ErTlSeTe (R3m)
functional: HSE06
magnetic moment: 0.71 μB/atom